orthorhombic ordered Ta<sub>0.5</sub>Nb<sub>0.5</sub> (space group Cmmm), lattice fixed to that of TaMo / PBEsol / mean nearest-neighbor separation: 2.732 angstrom / average Nb-site bond length (8 nearest neighbors): 2.770 angstrom
tetragonal iron oxide (FeO) (space group P4<sub>2</sub>/mmc), lattice fixed to that of CuO / PBE / mean nearest-neighbor separation: 1.960 angstrom / average Fe-site bond length (4 nearest neighbors): 1.960 angstrom